First-principles data

Q: What does r²SCAN+rVV10 give for a bilayer of α-In2Se3-type Ga2Se3 (fourfold side down) with its upper layer shifted 5/6 of the cell's long diagonal from AbBcA AcCbA stacking (sites lettered from the bottom, anions in capitals, AbBcA BaAcB is at 1/3) (remark: not checked against measurements)?
A: The energy relative to AbBcA BaAcB stacking is 43.42 meV per unit cell, the van der Waals gap (distance between facing atomic planes) is 3.563 angstrom and the electrostatic potential jump from the vacuum below to the vacuum above is -2473.9 mV.

Task: estimate the HSE06-D3(BJ) on r²SCAN+rVV10 geometries result for a bilayer of α-In2Se3-type In2S3 (fourfold side down) midway between AbBcA BaAcB and AbBcA CbBaC stacking (sites lettered from the bottom, anions in capitals) (remark: not checked against measurements; a layer's own planes slip at some shifts, so it may keep its form only by symmetry; sensitive to the layer spacing, which this method didn't relax).
Answer: energy relative to AbBcA BaAcB stacking 29.75 meV per unit cell